At the LDA on r2SCAN geometries level, slip by 1/2[1-10] on (111) in Ge [Fd-3m] (in the glide set) (remark: not checked against measurements) shows an unstable stacking fault energy γ_usf with relaxation only normal to the slip plane of 3428 mJ/m².

At the RPBE//rev-vdW-DF2 level, surface-bound Al(CH3CH(CH3)O)Cl on the (110) facet of Al3Ti terminated by aluminum atoms (remark: the same calculation in rev-vdW-DF2 missed its lab check) shows a ΔE_form, energy zero set by solid Al and CH4, H2O, HCl and H2 gases of -0.18 eV.

At the r2SCAN meta-GGA level, an In atom (bonded to 5 O; 3.72 Å from the defect) at an O vacancy holding one H (charge +1; as H on metal; the missing O was bonded to 3 In and 1 Zn; nearest metals Zn at 1.7 Å, In at 2.2 Å, In at 2.5 Å, In at 2.6 Å and In at 3.4 Å) in a-InGaZnO (In:Ga:Zn = 3:1:2) (remark: not checked against measurements; a learned potential made the glass; includes a lasting rearrangement of the glass; without the cell's charged background, about 0.2 eV higher per unit of positive charge; with the core hole its sign may differ) shows an initial-state indium 1s core-electron binding energy minus its mean value in the film without defects of 0.44 eV and an In 1s binding energy shift in the initial-state approximation, relative to the same atom without the defect of -0.10 eV.

At the ωB97M-V//ωB97X-D3(BJ) level, the gas-phase dissociation ZrF4(PMe3) → ZrF4 + PMe3 (remark: not checked against measurements) shows a bond dissociation energy at 0 K of 0.83 eV.

According to r2SCAN+rVV10//rev-vdW-DF2, the reaction cyclo[C(CHCH2)CHCHCHCH]* + O* → cyclo[C(CHCH)CHCHCHCH]* + OH* on Ir(211) (remark: the same calculation in rev-vdW-DF2 missed its lab check) has an E_TS − E_IS, with the reactants adsorbed separately as the initial state of 1.55 eV.

At the ωB97M-V/SMD//B3LYP-D4 level, the aqueous cleavage of the Si-N bond of Si(OSiH3)(NH2)2-NHSiH3 (a cluster model of silicon oxynitride) by F⁻ (3 further explicit waters, etchant at 1 mol/L, associative path) (remark: this method missed its lab check) shows a ΔG_RC relative to isolated reactants (T = 25 °C) of 26.7 kJ/mol, a Gibbs free energy change at 25 °C from the separated reactants to transition state 1 (Si-F bond-forming step) of 51.1 kJ/mol, a relative Gibbs energy of intermediate 1 (adduct, 25 °C, separated reactants = 0) of 27.0 kJ/mol, a ΔG(separated reactants → adduct Int2) at 25 °C of 69.9 kJ/mol, a relative Gibbs energy of TS3 (Si-N scission, 25 °C, separated reactants = 0) of 75.7 kJ/mol and a ΔG of the product complex vs. separated reactants (25 °C) of 9.9 kJ/mol.

According to ωB97M-V/SMD//B3LYP-D4, the oxidation of the SiGe model compound Ge(SiH3)2F–H at the Ge–H bond with HO2⁻ in aqueous solution (stepwise oxidative pathway, 1 M etchant, 3 added explicit waters) (remark: this method missed its lab check; probably too high, as this functional overestimates saddles with a long O-O bond; ωB97M-V's barriers for Ge and SiGe are far above those from measured etch rates) has a Gibbs free energy barrier at 25 °C (largest rise from the reactants or any preceding minimum) of 117.6 kJ/mol, a decadic logarithm of the Eyring–Polanyi rate per bond in s⁻¹ at 25 °C with etchant at 1 mol dm⁻³ of -7.8 and a per-bond log_10(k_TST/L mol⁻¹ s⁻¹) at 25 °C in the dilute limit of -4.4.

At the ωB97X-D3(BJ) level, gaseous PS (name: phosphorus monosulfide) shows a d(P–S) of 1.880 Å.

At the r2SCAN+rVV10 level, the reaction Ru(chd)(CO)3 → Ru(chd)(CO)2* + CO (Ru(chd)(CO)3 = tricarbonyl(1,3-cyclohexadiene)ruthenium) on amorphous MoO3 with 4.1 OH per nm² (a model of molybdenum's native oxide) (1.46 nm² cell) (remark: this method missed its lab check on barriers; from a constrained structure, not a true saddle; one patch of a glass that a learned potential made) shows a transition-state energy relative to the separated reactants of 0.06 eV.

At the r2SCAN meta-GGA level, a defect pair of a Li interstitial defect and B on a lattice site in silicon (charge 0, C3v symmetry, atom: the defect's B, with 4 Si and 1 Li as neighbours) shows an on-site force constant along the stiffest axis (all other atoms fixed) of 14.7 eV/Å², a second-largest eigenvalue of the single-atom Hessian (all other atoms frozen) of 10.7 eV/Å² and an on-site IFC (softest axis, other atoms fixed) of 10.7 eV/Å².

At the r2SCAN+rVV10//rev-vdW-DF2 level, CHCCHCCH* dissociation to CHCCHCC* + H* at the (0001) surface of ruthenium (remark: not checked against measurements) shows a reaction energy E_rxn, non-interacting separate adsorbates of 0.02 eV.

At the r2SCAN+rVV10//rev-vdW-DF2 level, the reaction SiCl2N(CH3)2* → N(CH3)2* + SiCl2* on Si-terminated NbSi2(10-12) (remark: the same calculation in rev-vdW-DF2 missed its lab check) shows an intrinsic activation energy of the surface step, from the adsorbed reactant of 0.67 eV.

At the ωB97M-V//ωB97X-D3(BJ) level, the gas-phase dissociative electron attachment e⁻ + PhEt → CH2Ph + CH3⁻ (parent molecule: ethylbenzene) (remark: not checked against measurements) shows a thermodynamic energy threshold E_thr at 0 K of 3.27 eV.

According to scalar-relativistic Hartree-Fock, the Mo–Tl pair (neutral atoms, isolated) (lowest electronic state found, relative to the separated-atom limit) (remark: not checked against measurements) has an interaction energy at a separation of 0.4 Å of 7788.2 eV, an interaction energy at a separation of 0.45 Å of 5434.9 eV, an interaction energy at a separation of 0.5 Å of 3888.4 eV, an interaction energy at a separation of 0.6 Å of 2146.7 eV, an interaction energy at a separation of 0.7 Å of 1256.6 eV and an interaction energy at a separation of 0.8 Å of 748.9 eV.

According to r2SCAN meta-GGA, a Zn atom (bonded to 4 O; 3.06 Å from the defect) at an O vacancy (charge +2; the missing O was bonded to 1 In, 1 Ga and 1 Zn; nearest metals In at 2.2 Å, Zn at 2.2 Å, Ga at 2.8 Å, Zn at 3.1 Å and In at 3.5 Å) in underdense amorphous InGaZnO4 of density 5.24 g/cm³ (remark: such values missed their lab check; a learned potential made the glass; includes a lasting rearrangement of the glass; the sign means little, as η is near 1) has a C_Q (e²qQ/h) of ⁶⁷Zn of -23.5 MHz and an asymmetry parameter of the nuclear quadrupole interaction of 0.95.

According to r2SCAN meta-GGA, O interstitial in amorphous Ga2O3 (charge -2, as an oxide ion, with O bonded to Ga at 1.79 Å, Ga at 1.86 Å) (remark: a learned potential made the glass) has a highest harmonic wavenumber of the defect with the host atoms frozen of 653 1/cm and a net Bader charge of that oxygen atom of -1.30 e.